DFT results

With HSE03, we obtain for a sheet of NiP2SnSe6 (C2) (2 layers) a magnetic moment per atom of 0.20 μ_B/atom.